First-principles data

Q: What does r2SCAN+rVV10 give for the reaction H2Se(g) → SeH* + H* (dissociative adsorption) at two bonded surface atoms (bare Si and bare Si) on otherwise H-covered Si(110) (1.25 nm² cell)?
A: The d(Se-Si) of the new bond, product is 2.31 Å and the d(H-Si) of the new bond, product is 1.49 Å.